Computed values

| compound | symmetry | case | method | result |
|---|---|---|---|---|
| LiP5 | Pna21, orthorhombic | (100) slab, 10.5-Å-thick slab | DFT-PBE | E_surf 0.59 J m-2 |
| Si2CGe | Pmn21, orthorhombic | (110) slab, 9.2-Å-thick slab | PBE+D3(BJ) | electronic DOS in a window of about ±0.2 eV centered on the Fermi energy 0.234 states/eV per atom |
| ordered Zr0.5Ti0.5Si | Pmn21, orthorhombic | - | DFT-r2SCAN | electronic DOS in a window of about ±0.2 eV centered on the Fermi energy 0.256 states/eV per atom |
| Ga3As2Sb | P3m1, trigonal | (11-20) slab, 8.4-Å-thick slab | DFT-PBEsol | computed electronic band gap 0.82 eV |